First-principles data

| formula | symmetry | theory | a [Å] | length of lattice vector c [Å] | theoretical density [g/cc] | mean distance to the closest neighbouring atom [Å] | d_min(Ni–first shell) [Å] | first-shell Ni bond distance (max.) [Å] |
|---|---|---|---|---|---|---|---|---|
| Fe4Ni3 | I4/mmm | DFT-r2SCAN | 2.491 | 25.48 | 8.392 | 2.484 | 2.466 | 2.505 |